- fluorite-type PtAl2, Al-site Pd, 1 in 16: HSE (remark: doubtful) substitution energy 1.01 eV
- Zr4IrPt (P4/mcc): HSE calculated band gap E_g 0.00 eV
- Nb2Ru, (001) slab, about 10 Å thick, with V for the outermost Nb: GGA-PBEsol mean NN distance 2.623 Å, vertical height h between the lowest and highest atoms 7.327 Å, first-neighbor distance from a substitutional site to the film's host atoms 2.556 Å
- SrPtCu4 (No. 187), Sr-site Ca, 1 in 6: GGA-PBEsol substitution energy -0.33 eV
- NiCu3 (No. 166): GGA-PBEsol density of states within about 0.4 eV of the Fermi energy 0.705 states/eV per atom, modulus of rigidity (Hill average) 63.08 GPa, E_Hill 169.9 GPa, elastic modulus C11 295.8 GPa, elastic modulus C12 139.1 GPa, elastic modulus C13 119.5 GPa
- chalcopyrite Ga0.5Al0.5As (No. 122), neutral Ga-on-As antisite, 40-atom cell: WC (remark: doubtful: the moment doesn't fit the electron count, so bands are partly filled on this k-mesh) cell spin magnetic moment 0.763 μ_B, largest single-site spin moment (m_max) 0.079 μ_B
- PbFCl-type LaSF, S-site N, 1 in 8: DFT-LDA cell spin magnetic moment 1 μ_B, largest single-site spin moment (m_max) 0.947 μ_B
- Sr2InSn (P21/m), (100) surface, 12.5 Å film: MACE-MPA-0 (machine-learned potential) surface energy γ 0.56 J/m²
- BaSr3Pd (No. 221): r2SCAN-L density of states within about 0.4 eV of the Fermi energy 0.864 states/eV per atom
- CaB2SnO6 (R-3), neutral Ca vacancy, 40-atom cell: HSE calculated width of the largest electronic gap close to E_F 5.018 eV, calculated energy gap between occupied and unoccupied states 0.000 eV, cell spin magnetic moment 2 μ_B, largest single-site spin moment (m_max) 0.151 μ_B
- Cs2HgSnTe4 (No. 121), Hg-site Au, 1 in 4: r2SCAN+D3(BJ) cell spin magnetic moment 1 μ_B, largest single-site spin moment (m_max) 0.173 μ_B
- TaMo4N5 (No. 38): r²SCAN density of states within about 0.4 eV of the Fermi energy 0.492 states/eV per atom
- TiPSe (No. 71): r²SCAN atomic volume 16.6 Å3/atom
- NaAlSe2 (I4/mcm), (100) surface, 7.5 Å film: evGW0@PBEsol calculated E_g (direct) 4.844 eV
- AsP, Pb substituting for As in a sheet, 1 in 16: TASK (remark: doubtful: a missing or small moment may come from starting with too little spin, or none) electron work function 5.57 eV
- CsAgAu2Se2 (No. 12): r²SCAN lattice constant a 10.17 Å, lattice parameter b 6.498 Å, c-axis lattice parameter 5.875 Å
- post-perovskite CaSnO3, (110) surface plane, 12.0 Å film: DFT-LDA (remark: doubtful: it includes the strain energy of another functional's geometry) surface energy γ 1.75 J/m²
- Ba3Rh2BiO9 (No. 164), neutral O vacancy defect (next to 1 Rh), 30-atom cell, from the pure elements: HSE (remark: doubtful: it includes the strain energy of another functional's geometry) energy of formation 1.17 eV
- YGaF6 (No. 225), neutral Ga vacancy defect, 32-atom cell: PBEsol+SOC cell spin magnetic moment 2.998 μ_B, largest single-site spin moment (m_max) 0.430 μ_B, max. abs. orbital moment on a single atom 0.012 μ_B
- RhTaO4 (No. 13), neutral O vacancy defect (next to 1 Rh and 2 Ta), 48-atom cell, from the pure elements: r²SCAN energy of formation 4.93 eV
- ordered BaIn2.5Al1.5 (No. 115), neutral In vacancy defect (site 3 of 4), 30-atom cell: r2SCAN+SOC density of states within about 0.4 eV of the Fermi energy 0.298 states/eV per atom
- LaYAuZn (P4mm), neutral Y vacancy, 32-atom cell: HSE density of states within about 0.4 eV of the Fermi energy 0.622 states/eV per atom
- Ba4In2Te5Se3 (P1): r²SCAN (remark: doubtful: the cell and its end members may not have kept one structure) Ba2InTe4–Ba2InSe4 mixing energy (P21/m endmembers as reference) 21.02 meV per atom
- CuBi4Te7 (No. 164), Bi-site Sn (site 2 of 2), 1 in 12: r2SCAN+rVV10+SOC (remark: doubtful: it includes the strain energy of another functional's geometry) substitution energy -0.04 eV